Simulation summary

At the r2SCAN+U level, NiFeOF3 (space group Pmmm) shows an E_form of -2.17 eV per atom.